Calculated properties

With PBEsol (partly with r²SCAN force constants) + T-matrix and Boltzmann transport, we obtain for the Er_Si defect in 4H-SiC (P63mc, no. 186) (4H, Si(k) site, charge state +1, 2 unpaired electrons, free-carrier scattering neglected, directionally averaged) (remark: the same calculation in r2SCAN missed its lab check on dopants that give free carriers; the defect's scattering is probably a little low; leaves out scattering by the defect's spin or reorientation; rough, as its electronic state depends on the k-points; sensitive to a small gap between the defect's levels) a lattice thermal conductivity at room temperature for a defect concentration of 1 × 10¹⁷ cm⁻³ of 420 W/mK, a lattice component of the thermal conductivity at room temperature with 1 × 10¹⁸ defects per cm³ of 392 W/mK, a phonon thermal conductivity at room temperature and a defect density of 1 × 10¹⁹ cm⁻³ of 291 W/mK and a lattice heat conductivity for 1 × 10²⁰ defects per cubic centimetre at room temperature of 117 W/mK.